When the gas-phase protolysis WH2Cp2 + (CH3)3CNH2 → WH((CH3)3CNH)Cp2 + H2 is calculated with ωB97M-V//ωB97X-D3(BJ), the Eckart tunneling correction factor for the highest transition state at 100 °C is 1.2, the Eckart tunneling correction factor for the highest transition state at 200 °C is 1.1, the Eckart tunneling correction factor for the highest transition state at 300 °C is 1.1 and the Eckart tunneling correction factor for the highest transition state at 400 °C is 1.1.